Formula  Space group  Method  Result
monoclinic Tb₂Fe₁₂P₇  Pm  r²SCAN  Tb 5d orbital occupancy per atom 2.6; centroid of the occupied Tb 5d PDOS (E_F = 0) -3.59 eV; Fe 3d orbital occupancy per atom 6.8; centroid of the occupied Fe 3d PDOS (E_F = 0) -2.82 eV; P 3p orbital occupancy per atom 3.9; centroid of the occupied P 3p PDOS (E_F = 0) -5.23 eV
monoclinic CaBi₃Ru₄O₁₄  C2  r²SCAN  O 2p orbital occupancy per atom 4.9; centroid of the occupied O 2p PDOS (E_F = 0) -4.37 eV
monoclinic Ca₂NiAsO₆  P2₁/m  r2SCAN+U  Ni 3d orbital occupancy per atom 8.1; VBM-referenced center of mass of the occupied Ni 3d partial DOS -3.25 eV; As 4s orbital occupancy per atom 0.6; VBM-referenced center of mass of the occupied As 4s partial DOS -9.35 eV; As 4p orbital occupancy per atom 1.1; VBM-referenced center of mass of the occupied As 4p partial DOS -5.52 eV
monoclinic C₂H₆N₄S₂  C2/c  r2SCAN+rVV10  C 2p orbital occupancy per atom 2.0; VBM-referenced center of mass of the occupied C 2p partial DOS -6.21 eV; H 1s orbital occupancy per atom 0.5; VBM-referenced center of mass of the occupied H 1s partial DOS -8.19 eV; N 2p orbital occupancy per atom 3.8; VBM-referenced center of mass of the occupied N 2p partial DOS -6.10 eV
rhombohedral Sc₈Si₃Te₄Se  R-3m  r²SCAN  Sc 3d orbital occupancy per atom 1.8; centroid of the occupied Sc 3d PDOS (E_F = 0) -2.60 eV; Si 3p orbital occupancy per atom 3.4; centroid of the occupied Si 3p PDOS (E_F = 0) -2.06 eV; Te 5s orbital occupancy per atom 1.7; centroid of the occupied Te 5s PDOS (E_F = 0) -12.23 eV
monoclinic CuScTe₂  C2/m  r2SCAN+rVV10  Cu 3d orbital occupancy per atom 9.8; VBM-referenced center of mass of the occupied Cu 3d partial DOS -2.95 eV; Sc 3d orbital occupancy per atom 1.8; VBM-referenced center of mass of the occupied Sc 3d partial DOS -2.82 eV; Te 5s orbital occupancy per atom 1.8; VBM-referenced center of mass of the occupied Te 5s partial DOS -11.80 eV
monoclinic Rb₂TiI₄Br₂  C2/m  r2SCAN+rVV10  Rb 4p orbital occupancy per atom 6.0; VBM-referenced center of mass of the occupied Rb 4p partial DOS -10.18 eV; Ti 3d orbital occupancy per atom 2.6; VBM-referenced center of mass of the occupied Ti 3d partial DOS -2.48 eV; I 5p orbital occupancy per atom 5.4; VBM-referenced center of mass of the occupied I 5p partial DOS -1.46 eV
cubic Mg₂NiPt  Fm-3m  r²SCAN  Ni 3d orbital occupancy per atom 9.0; centroid of the occupied Ni 3d PDOS (E_F = 0) -1.78 eV; Pt 5d orbital occupancy per atom 9.4; centroid of the occupied Pt 5d PDOS (E_F = 0) -3.64 eV
orthorhombic TiCoIn  Cmcm  r²SCAN  Ti 3d orbital occupancy per atom 2.9; centroid of the occupied Ti 3d PDOS (E_F = 0) -2.09 eV; Co 3d orbital occupancy per atom 7.9; centroid of the occupied Co 3d PDOS (E_F = 0) -2.16 eV; In 5s orbital occupancy per atom 1.2; centroid of the occupied In 5s PDOS (E_F = 0) -5.69 eV
hexagonal Y₂NiSb₂  P6₃/mmc  r²SCAN  Y 4d orbital occupancy per atom 2.0; Ni 3d orbital occupancy per atom 9.0; centroid of the occupied Ni 3d PDOS (E_F = 0) -1.51 eV; Sb 5s orbital occupancy per atom 1.5; centroid of the occupied Sb 5s PDOS (E_F = 0) -9.72 eV; Sb 5p orbital occupancy per atom 3.9
monoclinic Cu₄AuZn  P2₁/m  r²SCAN  Cu 3d orbital occupancy per atom 9.8; centroid of the occupied Cu 3d PDOS (E_F = 0) -2.95 eV; Au 5d orbital occupancy per atom 9.7; centroid of the occupied Au 5d PDOS (E_F = 0) -5.25 eV; Zn 3d orbital occupancy per atom 10; centroid of the occupied Zn 3d PDOS (E_F = 0) -7.70 eV
tetragonal AgCd₂InSe₄  I-42m  r2SCAN+rVV10  Ag 4d orbital occupancy per atom 9.9; VBM-referenced center of mass of the occupied Ag 4d partial DOS -2.96 eV; Cd 4d orbital occupancy per atom 10; VBM-referenced center of mass of the occupied Cd 4d partial DOS -8.19 eV; In 5s orbital occupancy per atom 1.0; VBM-referenced center of mass of the occupied In 5s partial DOS -6.40 eV
monoclinic Ba₃InGa₄  C2/m  r²SCAN  Ga 4s orbital occupancy per atom 1.3; centroid of the occupied Ga 4s PDOS (E_F = 0) -5.76 eV; Ga 4p orbital occupancy per atom 2.4; centroid of the occupied Ga 4p PDOS (E_F = 0) -2.43 eV
orthorhombic Sr₄Al₃Si  Pmm2  r²SCAN  Al 3p orbital occupancy per atom 2.9; centroid of the occupied Al 3p PDOS (E_F = 0) -1.43 eV; Si 3p orbital occupancy per atom 3.7; centroid of the occupied Si 3p PDOS (E_F = 0) -1.82 eV
monoclinic YCuZn₁₁  C2/m  r²SCAN  Y 4d orbital occupancy per atom 3.1; centroid of the occupied Y 4d PDOS (E_F = 0) -2.08 eV; Cu 3d orbital occupancy per atom 9.8; centroid of the occupied Cu 3d PDOS (E_F = 0) -3.45 eV; Zn 3d orbital occupancy per atom 10; centroid of the occupied Zn 3d PDOS (E_F = 0) -7.69 eV
rhombohedral CaPd₄Al₃  R-3m  r²SCAN  Pd 4d orbital occupancy per atom 9.4; centroid of the occupied Pd 4d PDOS (E_F = 0) -3.76 eV; Al 3p orbital occupancy per atom 2.2; centroid of the occupied Al 3p PDOS (E_F = 0) -3.66 eV